Simulation summary

1. gas-phase insertion reaction of GeH2 with TiI4 giving Ti(GeH2I)I3: transition-state theory with Eckart tunneling on ωB97M-V//ωB97X-D3(BJ) (remark: this method missed its lab check on rates; in ωB97M-V at 300 °C it's limited by collisions, so only an upper bound; overstated, as the saddle lies below the reactants; may be far slower at low pressure) high-pressure-limit log₁₀(reaction efficiency per collision) at 100 °C 0.0, high-pressure-limit log₁₀(reaction efficiency per collision) at 200 °C 0.0, high-pressure-limit log₁₀(reaction efficiency per collision) at 300 °C 0.0, high-pressure-limit log₁₀(reaction efficiency per collision) at 400 °C 0.0
2. gas-phase ligand-exchange reaction SiCl2(CH3)2 + Al(CH3)3 → SiCl(CH3)3 + Al(CH3)2Cl: transition-state theory with Eckart tunneling on ωB97M-V//ωB97X-D3(BJ) (remark: not checked against measurements) high-pressure-limit log₁₀(reaction efficiency per collision) at 100 °C -18.9, high-pressure-limit log₁₀(reaction efficiency per collision) at 200 °C -16.2, high-pressure-limit log₁₀(reaction efficiency per collision) at 300 °C -14.5, high-pressure-limit log₁₀(reaction efficiency per collision) at 400 °C -13.2
3. gas-phase silylation reaction VOCl3 + SiH2Cl2 → VO(SiHCl2)Cl2 + HCl: transition-state theory with Eckart tunneling on ωB97M-V//ωB97X-D3(BJ) (remark: not checked against measurements) high-pressure-limit log₁₀(reaction efficiency per collision) at 100 °C -27.0, high-pressure-limit log₁₀(reaction efficiency per collision) at 200 °C -22.4, high-pressure-limit log₁₀(reaction efficiency per collision) at 300 °C -19.3, high-pressure-limit log₁₀(reaction efficiency per collision) at 400 °C -17.2
4. the gas-phase abstraction Al(CH3CH(CH3)O)(CH3)2 + O → Al(CH3CH(CH3)O)(CH2)(CH3) + OH: transition-state theory with Eckart tunneling on ωB97M-V//ωB97X-D3(BJ) (remark: in ωB97M-V at 300 °C it's limited by collisions, so only an upper bound; overstated, as the saddle lies below the reactants; the pair may be trapped as a complex) high-pressure-limit log₁₀(reaction efficiency per collision) at 100 °C 0.0, high-pressure-limit log₁₀(reaction efficiency per collision) at 200 °C 0.0, high-pressure-limit log₁₀(reaction efficiency per collision) at 300 °C 0.0, high-pressure-limit log₁₀(reaction efficiency per collision) at 400 °C 0.0